Calculated properties

Within r2SCAN+D4, LaTeI [Pmmn] (remark: the crystal is unstable) is found to have an energy to give off solid I of 1.67 eV per I atom.

Within rev-vdW-DF2, Ga2PtI8 [C2/m] (remark: the crystal is unstable) is found to have an energy to give off solid I of 0.08 eV per I atom.